First-principles data

pristine MgO(100), etch step *Mg + *OH + HCl(g) → *Mg-Cl + H2O(g) (HCl turning OH into H2O; once the site has reacted with 1 HCl), in-plane cell area of 1.41 nm²
functional: HSE06-D3(BJ)//r2SCAN+rVV10
lowest unoccupied energy level of the slab relative to vacuum after the reaction step and removal of any gaseous product: -2.50 eV

α-cristobalite SiO2(101) with 4.9 single silanols per nm², reaction O-GaMe2* + H → O-GaMe(CH2)* + H2 (hydrogen abstraction by a radical; following O-H* + GaMe3 → O-GaMe2* + CH4; the grafted Ga is bonded to one O and one OH of the surface), 1.63 nm² cell
functional: HSE06-D3(BJ)//r2SCAN+rVV10
slab LUMO energy relative to vacuum after the reaction step (any gaseous product removed): -2.62 eV

β-Si₃N₄(0001) (NH₂: 6.0 nm⁻², NH: 6.0 nm⁻²), etch step (*N)2(*NH)Si(OH) + HF(g) → (*N)2(*NH)SiF + H2O(g) (HF replacing OH), in-plane cell area of 1.50 nm²
functional: HSE06-D3(BJ)//r2SCAN+rVV10
lowest unoccupied energy level of the slab relative to vacuum after the reaction step and removal of any gaseous product: -0.74 eV

Si(100)-2×1 surface with one NH₂ and one H per dimer and all NH₂ groups aligned on one side of the row, reaction N-H* + Si2Cl6 → N-Si(SiCl3)Cl2* + HCl (first ligand exchange; SiCl3 = trichlorosilyl), simulation cell of area 1.18 nm²
functional: r2SCAN+rVV10
remark: its k-points omit Γ, so the gap may be too wide
slab LUMO energy relative to vacuum after the reaction step (any gaseous product removed): -3.43 eV

H-passivated InP(001) 2×2 surface, reaction Si2H6(g) + H* → SiH3* + SiH4(g) (exchange with a surface group; the molecule's Si atom bonds to the surface group's H atom, and the rest of the molecule stays on the surface) at a surface P atom, one H on each dimer, 1.39 nm² cell
functional: r2SCAN+rVV10
remark: its k-points omit Γ, so the gap may be too wide
slab LUMO energy relative to vacuum after the reaction step (any gaseous product removed): -3.52 eV

(0001) face of 4H-SiC with one hydrogen atom bonded to every surface silicon atom, etch step (*C)3SiH + HF(g) + HF(g) → (*C)3SiF + HF(g) + H2(g) (HF replacing H, with a second HF as the proton's relay), in-plane cell area of 0.98 nm²
functional: HSE06-D3(BJ)//r2SCAN+rVV10
remark: on the hexagonally stacked one of this polytype's two terraces
lowest unoccupied energy level of the slab relative to vacuum after the reaction step and removal of any gaseous product: -3.29 eV

AlN(10-10) with every surface Al capped by one NH₂ and every surface N by one H, reaction N-AlMeCl* + NH2 → N-AlCl(CH2)* + NH3 (hydrogen abstraction by a radical; following N-H* + AlMe2Cl → N-AlMeCl* + CH4; the grafted Al is bonded to one N and one NH2 of the surface), simulation cell of area 0.93 nm²
functional: HSE06-D3(BJ)//r2SCAN+rVV10
slab LUMO energy relative to vacuum after the reaction step (any gaseous product removed): -2.65 eV

Si₀.₅Ge₀.₅(100) with Si–OH and Ge–H on every dimer, alternating between the two sides of the row, etch step (*Ge)(*GeH)(*Si)Si(OH) + H2O(g) + H2O(g) → (*Ge)(*GeH)Si(OH)2 + *SiH + H2O(g) (H2O breaking the Si-Si back bond, with a second H2O as the proton's relay), silicon atom with starting bonds of 1.66 Å to oxygen, 2.36 Å to silicon and 2.40 and 2.47 Å to germanium, losing the 2.36 Å bond, 1.22 nm² simulation cell
functional: r2SCAN+rVV10
remark: its k-points omit Γ, so the gap may be too wide; one random arrangement of the alloy
lowest unoccupied energy level of the slab relative to vacuum after the reaction step and removal of any gaseous product: -2.90 eV

hydroxylated monoclinic ZrO2(-111), with 4.5 bridging OH per nm², reaction O-H* + InMe3 → O-InMe2* + CH4 (first ligand exchange), simulation cell of area 1.33 nm²
functional: HSE06-D3(BJ)//r2SCAN+rVV10
slab LUMO energy relative to vacuum after the reaction step (any gaseous product removed): -1.62 eV

Ge(110), with one H on each top Ge atom, etch step (*Ge)(*GeH)2GeH + HBr(g) → (*Ge)(*GeH)2GeBr + H2(g) (HBr replacing H), 1.36 nm² cell
functional: HSE06-D3(BJ)//r2SCAN+rVV10
remark: its k-points omit Γ, so the gap may be too wide
lowest unoccupied energy level of the slab relative to vacuum after the reaction step and removal of any gaseous product: -2.93 eV

non-crystalline InGaZnO₄ bearing 6.9 surface OH groups per nm², reaction O-InMe(dmp)* + H2O → O-In(OH)(dmp)* + CH4 (co-reactant's ligand exchange; following O-H* + InMe2(dmp) → O-InMe(dmp)* + CH4; the grafted In is bonded to two O of the surface; dmp = 3-dimethylaminopropyl), simulation cell of area 1.16 nm²
functional: HSE06-D3(BJ)//r2SCAN+rVV10
remark: one patch of a glass that a learned potential made
slab LUMO energy relative to vacuum after the reaction step (any gaseous product removed): -3.51 eV